Simulation summary

[DD-PBE0 on HSE06 geometries] 4H-SiC (space group P63mc), Mg on Si's site, 4H polytype, charge -1, spin 1/2, on the quasi-cubic site of Si, about Cs symmetry, nucleus: Si with 4 C at 1.85 to 1.89 Å, 1.85 Å from the atom with the most spin, mean of 2 alike (remark: the isotropic part lacks core polarization): isotropic ²⁹Si hyperfine coupling a = 24.4 MHz, axial ²⁹Si hyperfine coupling b (A∥ = a + 2b) = 0.55 MHz
[DD-PBE0 on HSE06 geometries] Si, (Cᵢ–Pt(Si)) defect complex, charge -1, spin 1/2, about Cs symmetry, nucleus: Si with 4 Si at 2.34 to 2.36 Å, 3.24 Å from the atom with the most spin, mean of 2 alike (remark: the isotropic part lacks core polarization): isotropic ²⁹Si hyperfine coupling a = -36.8 MHz, axial ²⁹Si hyperfine coupling b (A∥ = a + 2b) = -4.01 MHz
[r2SCAN on HSE06 geometries] β-Si₃N₄, Cr(Si) center, charge +1, spin 1/2, about Cs symmetry, nucleus: Si with 4 N at 1.72 to 1.76 Å, 3.04 Å from the atom with the most spin, mean of 3 alike (remark: the isotropic part lacks core polarization): isotropic ²⁹Si hyperfine coupling a = -24.6 MHz, axial ²⁹Si hyperfine coupling b (A∥ = a + 2b) = -1.79 MHz
[PBEsol on HSE06 geometries] Si2N2O (space group Cmc21), Fe on Si's site, charge -1, spin 5/2, about C1 symmetry, nucleus: Si with 1 O at 1.58 Å and 3 N at 1.73 to 1.74 Å, 3.18 Å from the atom with the most spin (remark: the isotropic part lacks core polarization): isotropic ²⁹Si hyperfine coupling a = -6.84 MHz, axial ²⁹Si hyperfine coupling b (A∥ = a + 2b) = -0.79 MHz
[r2SCAN on HSE06 geometries] alpha-quartz SiO2 (space group P3221), C on Si's site, charge -1, spin 1/2, about C1 symmetry, nucleus: Si with 4 O at 1.61 to 1.63 Å, 2.63 Å from the atom with the most spin (remark: this charge is never the stable one; the isotropic part lacks core polarization): isotropic ²⁹Si hyperfine coupling a = -16.2 MHz, axial ²⁹Si hyperfine coupling b (A∥ = a + 2b) = -2.01 MHz